PBE+U gives Cu3CrMn2O6 (C2/m, monoclinic) a net moment of 0.92 μB/atom.

r2SCAN gives FeCu2 (Fm-3m, cubic) a net moment of 1.05 μB/atom.

LDA gives Fe2As (P4/nmm) a net moment of 1.01 μB/atom.

PBE predicts that MnRhNiGe (F-43m) has a net moment of 1.04 μB/atom.

PBEsol predicts that Fe7Co (Im-3m, cubic) ((001) in-plane biaxial strain of -1%) has a net moment of 2.19 μB/atom.

LDA gives FePtNi (P3m1, trigonal) ((0001) in-plane biaxial strain of -2%) a net moment of 1.18 μB/atom.

LDA predicts that Ag2MnSi (Fm-3m) has a net moment of 0.98 μB/atom.

PBEsol gives MgCo6Ga6 (P6/mmm, hexagonal) a net moment of 0.24 μB/atom.